Formula; Space group; Case; Functional; Remark; Result
orthorhombic ordered Sn0.25Ge0.5Si0.25O2; Cmmm; -; r²SCAN; -; "lattice constant a 6.218 Å; lattice constant b 6.336 Å; lattice constant c 5.847 Å"
orthorhombic TaNb2Si6; C222; -; r²SCAN; -; volume 14.5 Å³ per atom
monoclinic CoCu3 (010); C2/m; 7.4 Å thick; r²SCAN; -; magnetic moment 0.47 μB per atom
monoclinic Ca3Pt2Ge3; P21/m; neutral Ge vacancy (9-fold site), 32-atom cell, chemical potentials of the pure elements; r²SCAN; -; formation energy 1.92 eV
Ru3Sn2S2; R-3m; neutral Sn-on-Ru antisite, 28-atom cell, from the pure elements; optB88-vdW; doubtful: it includes the strain energy of another functional's geometry; formation energy 1.77 eV
hexagonal CaZnGe (10-10); P-62m; 6.0 Å thick; PBEsol; -; density of states within about 0.2 eV of the Fermi level 0.783 states/eV per atom
orthorhombic Ni5SnSe2; Fmmm; -; r2SCAN+rVV10; -; volume 15.2 Å³ per atom
tetragonal Sc8CoAu5Cu2; I4/mmm; -; PET-OMat-S (machine-learned potential); -; "transverse speed of sound in a polycrystal 1.903 km/s; elastic Debye temperature 240.6 K"
trigonal BaSi2; P-3m1; Ta substituting for Ba, 16.7% Ta; HSE06; -; density of states within about 0.4 eV of the Fermi level 0.341 states/eV per atom
tetragonal Ti2W; I4/mmm; neutral B interstitial, titanium-rich, 27 atoms/cell; r2SCAN+rVV10+SOC; doubtful: it includes the strain energy of another functional's geometry; formation energy -0.17 eV
tetragonal Sr2Pd4SnSb3; P-4m2; neutral Sr interstitial, 30 atoms per supercell; r²SCAN; -; largest shift of a host atom 2.622 Å
monoclinic K2SrCd2O4; C2/m; -; LDA; -; "calculated widest gap near the Fermi level 1.353 eV; calculated gap between filled and empty levels 1.353 eV"
cubic Li2PtAl (110); F-43m; 12.7 Å thick; PBEsol; -; surface energy 1.18 J/m²
AlGeO3; P-31m; (10-10) surface, 8.4 Å film; vdW-DF; -; electron affinity 3.67 eV
orthorhombic SrI2 (010); Pbca; 15.2 Å thick; PBEsol; -; ionization energy 6.50 eV
monoclinic Sc4SbTe4; C2/m; neutral Te vacancy (4-fold site), 27-atom cell, chemical potentials of the pure elements; PBEsol; -; formation energy 3.30 eV